crystal  symmetry  theory  volume [Å³ per atom]
Zr2Nb3Cr  R-3m, #166  r²SCAN  19
Ag9Al5Zn  R3, #146  PET-OMAD-S (machine-learned potential)  17